## Sr2Sn(Se4)(OH)6·6H2O (1-10) surface in P-1, top layer H (out of OH3), then O, H, Sr, OH2 (out of OH3) and 2 O, from the bulk band edges
hybrid DFT (HSE06) results
electron affinity χ: 3.49 eV

## Ag3SbS4 (100) surface in Pmn2_1, top layer AgS, then AgSbS2, from the bulk band edges
hybrid DFT (HSE06) results
electron affinity χ: 5.03 eV

## Al2Ag2Te3Se (001) surface in C2, top layer Ag, then Te, from the bulk band edges
hybrid DFT (HSE06) results
electron affinity χ: 3.56 eV

## InLa3O6 (010) surface in Cmc2_1, top layer 2 O, then O and 3 La, from the bulk band edges
hybrid DFT (HSE06) results
electron affinity χ: 2.57 eV

## GaInAg2Te2Se2 (20-1) surface in C2, top layer AgInTe2, then AgGaSe2, from the bulk band edges
r2SCAN+rVV10 results
electron affinity χ: 4.76 eV

## 2H-molybdenum disulphide (0001) surface in P6_3/mmc, top layer S, then Mo, from the bulk band edges
hybrid DFT (HSE06) results
electron affinity χ: 4.23 eV
experiment: MoS2 (P63/mmc): electron affinity = 4 eV

## C20H26O16Zn2 (100) surface in P-1, top layer Zn, then O, from the bulk band edges
hybrid DFT (HSE06) results
electron affinity χ: 3.10 eV

## Cu2Rb3Cl7 (110) surface in Ccce, top layer Cl (out of RbCl2), then RbCl (out of RbCl2) and Cl, from the bulk band edges
r2SCAN+rVV10 results
electron affinity χ: 5.72 eV

## VMn2SbO6 (10-1) surface in P2_1/c, top layer a half layer of O, then a half layer of O and O, from the bulk band edges
hybrid DFT (HSE06) results
electron affinity χ: 3.79 eV

## příbramite (copper antimony diselenide), (102) slab, top layer Se, then 2 Cu, from the bulk band edges
hybrid DFT (HSE06) results
electron affinity χ: 4.02 eV
experiment: CuSbSe2 (Pnma): electron affinity = 3.84 eV (hydrazine solution-processed film, from valence band edge plus gap)

## alpha-sodium monouranate (010) surface, top layer NaO, then O, from the bulk band edges
DFT (r2SCAN) results
electron affinity χ: 3.12 eV

## Ti2Mn2CoIrSi2 in P-4m2, (101) surface, ending in 2 Mn over 2 Si, from the bulk band edges
DFT (r2SCAN) results
electron affinity χ: 3.29 eV

## ScNiLa2O6 (10-1) surface in P2_1/c, top layer O, then O and O, from the bulk band edges
hybrid DFT (HSE06) results
electron affinity χ: 3.97 eV

## parawollastonite (CaSiO3) in P21/c, (10-2) surface, ending in O (out of Ca2O) over 2 Ca (out of Ca2O) and O, from the bulk band edges
hybrid DFT (HSE06) results
electron affinity χ: 0.13 eV

## silicon ditelluride (SiTe2) in I-42d, (001) slab, top layer Si, then 2 Te, from the bulk band edges
r2SCAN+rVV10 results
electron affinity χ: 4.51 eV

## PdSr2O3 (110) surface in Immm, top layer O, then Sr2PdO2, from the bulk band edges
DFT (r2SCAN) results
electron affinity χ: 4.48 eV